Computed values

HSE06 run on Cu2HgSiS4 (I-42m), at 8 GPa finished: cell parameter a = 5.339 Å, c-axis lattice parameter = 10.03 Å, crystallographic density Dx = 5.625 g/cm3, ⟨dNN⟩ = 2.188 Å, shortest Hg–neighbor distance in the first coordination shell = 2.498 Å, longest Hg bond length in the first coordination shell = 2.498 Å; vs observed: Cu2HgSiS4 (orthorhombic, Pmn21) at ambient pressure: density 5.2271 g/cm³ (X-ray density)
r2SCAN run on CuO (R3m), +2.4% biaxial strain in the (0001) plane finished: cell parameter a = 3.193 Å, c-axis lattice parameter = 23.19 Å, crystallographic density Dx = 5.805 g/cm3, ⟨dNN⟩ = 1.934 Å, shortest O–neighbor distance in the first coordination shell = 1.931 Å, longest O bond length in the first coordination shell = 1.955 Å; vs observed: unstrained CuO (monoclinic, C2/c): density 6.4 g/cm³ (298 K)
PBEsol run on rhombohedral PbSnZn2Te4 (R3m) finished: cell parameter a = 4.215 Å, c-axis lattice parameter = 42.22 Å, crystallographic density Dx = 7.417 g/cm3, ⟨dNN⟩ = 2.961 Å
PBEsol run on NaInAs (C2/m), +1% biaxial strain in the (001) plane finished: cell parameter a = 10.99 Å, unit cell dimension b = 4.154 Å, c-axis lattice parameter = 7.555 Å, crystallographic density Dx = 4.764 g/cm3, ⟨dNN⟩ = 2.813 Å, shortest In–neighbor distance in the first coordination shell = 2.712 Å